When IrNaS₂ (112̄0) (space group No. 164) (9.1 Å film) is calculated with DFT-HSE06, the ionisation energy is 5.06 eV. We ran DFT-r2SCAN on ordered Hf₀.₂Ti₀.₈N (010) (space group No. 71) (6.4 Å film) and found that its WF is 2.59 eV. We ran DFT-PBEsol on the Pb_Al defect (site 3 of 5) in Al₅Ga₂Sb₇ (space group No. 160) (20% Pb) and found that its theoretical electronic gap between occupied and empty levels is 0.000 eV. We ran DFT-PBEsol on a neutral Ge vacancy in MnGaGe (space group I4/mmm) (30-atom cell, from the pure elements) and found that its energy of formation is 1.64 eV. When LaAgOSe (space group P4/nmm) is calculated with DFT (LDA) (remark: doubtful: it includes the strain energy of another functional's geometry), the E_f is -2.14 eV per atom. We ran DFT-PBEsol on BaPdO3 (space group P63mc) (remark: doubtful) and found that its orientationally averaged effective hole mass (harmonic average) is 3.163 m0. When Cd₂MgSTe₂ (010) (space group No. 44) (6.6 Å film) is calculated with DFT-HSE06, the average distance from each atom to its closest neighbor is 2.616 angstrom, the slab thickness between the outermost nuclei is 4.741 angstrom and the minimum atomic pair distance r_min is 2.546 angstrom. We ran HSE06+D3 on ordered GaTe₀.₅S₀.₅ (space group No. 12) and found that its average interlayer distance d is 8.489 angstrom. We ran DFT-r2SCAN on the (11-20) surface of MoPd3 (space group R-3m) (5.5 Å film) and found that its WF is 4.64 eV. When the neutral Clᵢ defect in Cl₆KNiRh (space group No. 149) (27-atom cell) is calculated with DFT-PBEsol, the theoretical widest band gap in the vicinity of the Fermi level is 1.011 eV and the theoretical electronic gap between occupied and empty levels is 0.054 eV. When the Sn_Ga defect (next to 4 Sb) in ordered GaP₀.₂Sb₀.₈ (space group No. 82) (1 in 20) is calculated with DFT-r2SCAN (remark: doubtful), the energy of substitution is 1.08 eV. When a neutral Al-on-Ni antisite (13-fold site) in RuPtNi2Al2 (space group P4mm) (24-atom cell) is calculated with DFT-HSE06, the density of states within about 0.4 eV of the Fermi energy is 0.546 states/eV per atom.